Crystal	Space group	System	Method	Remark	Formation energy [eV]
Ga3AlP3As	Pmm2	neutral Ga vacancy (site 3 of 3), 32-atom cell, from the pure elements	SCAN+rVV10	doubtful: it includes the strain energy of another functional's geometry	4.16
ordered Sn$_{0.5}$Si$_{1.5}$GeC	Fmm2	neutral interstitial Li, supercell size: 32 atoms, reference: pure elements	r2SCAN meta-GGA	doubtful: the cells may differ in a second way, such as a distortion that only some of them made, so their differences needn't come from the stated change	-0.38